1. TiTa2O6 (space group P4_2/mnm, No. 136): r2SCAN+U mass per unit volume 7.92 g cm⁻³, energy above the convex hull of competing phases 18 meV/atom
2. InGeTe2 (space group R-3m, No. 166): LDA mass per unit volume 6.88 g cm⁻³, energy above the convex hull of competing phases 15 meV/atom, DOS(E_F) 0.42 per eV per atom